Calculated properties

According to r²SCAN, the recoil ejection of S from the surface of initially bare Mo(110), then modified (added S: 7.2 per nm²) (kick along the outward normal to the S atom, which has 4 S-Mo bonds to the surface and lies 0.01 Å below the highest atom, 0.84 nm² cell at 0 K) has a mean length of its S-Mo bonds to the surface before the kick of 2.60 Å, a Bader effective charge of the struck sulfur atom before momentum transfer of -0.69 e and an average net atomic charge (Bader) per Mo atom bonded to it before the recoil is applied of 0.30 e.